Computed values

TiSi in Pnma, Cd on Si's site
functional: PBEsol on r2SCAN geometries
remark: not checked against measurements
solution energy of Cd relative to bulk Cd and bulk Si: 2.69 eV

cubic titanium monocarbide in Fm-3m, bound I–vacancy pair, with the vacancy on the C site,, I neighbouring 6 Ti and 12 C, vacancy creation included, I from HI precursor giving off H₂, C removed to its elemental phase
functional: r²SCAN
remark: not checked against measurements; the small cell strains the trapped impurity, raising its energy
energy of solution ΔE_sol (ZPE not included): 6.68 eV
solution energy E_sol including zero-point energy: 6.72 eV

NbB2 in P6/mmm, Zn on B's site
functional: PBEsol on r2SCAN geometries
remark: not checked against measurements
solution energy of Zn relative to bulk Zn and bulk B: 2.72 eV

orthorhombic titanium disilicide in Cmcm, Al_Si, most favorable crystallographically distinct site, rich conditions limited only by the pure elements or spontaneous vacancies, no other intermetallics or compounds included
functional: RPBE on r2SCAN geometries
remark: not checked against measurements
solution energy of Al under Ti-rich conditions, relative to bulk Al: -0.78 eV
solution energy of Al under Si-rich conditions, relative to bulk Al: -0.09 eV

cubic cobalt disilicide in Fm-3m, Sc_Co
functional: PBEsol on r2SCAN geometries
remark: not checked against measurements
solution energy of Sc relative to bulk Sc and bulk Co: 3.21 eV

Co_i in amorphous La₂Hf₂O₇, q = +3, EF = Eg/2 above the VBM, average of the lowest-energy sites of all cells
functional: DD-PBE0 on r2SCAN geometries
remark: not checked against measurements; a learned potential made the glass; the glass settled further in some cells
solution energy relative to a free Co atom: -2.58 eV

tetragonal TiAlN₂ in I4₁/amd, Feᵢ, atomically ordered alloy
functional: PBEsol on r2SCAN geometries
remark: not checked against measurements
dissolution energy of Fe, referenced to bulk Fe: 6.59 eV

hexagonal hafnium diboride in P6/mmm, bound Cl–vacancy pair, with the vacancy on the Hf site,, Cl neighbouring 4 B and 2 Hf, vacancy creation included, Cl from HCl precursor giving off H₂, Hf removed to its elemental phase
functional: r²SCAN
remark: not checked against measurements
energy of solution ΔE_sol (ZPE not included): 10.40 eV
solution energy E_sol including zero-point energy: 10.41 eV

trigonal diniobium nitride in P-31m, Hf_Nb, Δμi ≤ 0 and vacancy E_f ≥ 0 as the only bounds on the rich limits, no limits from other compounds
functional: r²SCAN
remark: not checked against measurements
solution energy of Hf under Nb-rich conditions, relative to bulk Hf: -0.64 eV
solution energy of Hf under N-rich conditions, relative to bulk Hf: -2.22 eV

tetragonal niobium trialuminide in I4/mmm, Ti_Nb, Δμi ≤ 0 and vacancy E_f ≥ 0 as the only bounds on the rich limits, no limits from other compounds
functional: r²SCAN
remark: not checked against measurements
solution energy of Ti under Nb-rich conditions, relative to bulk Ti: 0.27 eV
solution energy of Ti under Al-rich conditions, relative to bulk Ti: -1.65 eV

an extra Rh atom in amorphous silicon oxycarbide with 9% C and no H, charge +3, Fermi level at mid-gap, mean over cells' lowest sites
functional: r²SCAN
remark: not checked against measurements; the glass is a bond-switching model
heat of solution relative to bulk Rh: 8.85 eV
solution energy relative to a free Rh atom: 3.45 eV

ScAl in Pm-3m, Sn on Sc's site
functional: r²SCAN
remark: not checked against measurements; may not be converged with the cell's size
solution energy of Sn relative to bulk Sn and bulk Sc: 1.58 eV

Ti2N in P42/mnm, interstitial P, most stable site, P takes a site of N and pushes that atom out, P next to 6 Ti, host N displaced off the lattice sites, P taken from PH3 with release of H2
functional: RPBE on rescaled r2SCAN geometries
remark: not checked against measurements; the lowest interstitial has a host atom off its site, which may take a high barrier to reach; in the undisturbed crystal it would dissolve less, bind to vacancies more strongly and perhaps move faster
energy of solution ΔE_sol (ZPE not included): 0.85 eV
dissolution energy with r2SCAN zero-point correction: 0.70 eV

cubic ruthenium monosilicide in Pm-3m, Al_Ru
functional: r²SCAN
remark: not checked against measurements; may not be converged with the cell's size
solution energy of Al relative to bulk Al and bulk Ru: 3.13 eV

NbN in P-6m2, interstitial C, most stable site, C takes a site of N and pushes that atom out, C next to 1 N, host N displaced off the lattice sites, C taken from diamond
functional: RPBE on rescaled r2SCAN geometries
remark: not checked against measurements
energy of solution ΔE_sol (ZPE not included): 4.79 eV

cubic platinum dialuminide in Fm-3m, Cr_Pt, Δμi ≤ 0 and vacancy E_f ≥ 0 as the only bounds on the rich limits, no limits from other compounds
functional: r²SCAN
remark: not checked against measurements
solution energy of Cr under Pt-rich conditions, relative to bulk Cr: 4.16 eV
solution energy of Cr under Al-rich conditions, relative to bulk Cr: 1.26 eV